Simulation summary

Compound, Symmetry, System, Theory, Remark, Result
(101̄0) ScZr₃Ru₄ surface, R3̄m, 3.9 Å film, HSE06, doubtful: it includes the strain energy of another functional's geometry, surface energy 2.62 J/m²
Au₂Ag, Pnma, "neutral Ag-on-Au antisite defect (Ag(Au)) (site 2 of 2), 24-atom cell", r²SCAN, -, density of states within about 0.4 eV of the Fermi level 0.248 states/eV per atom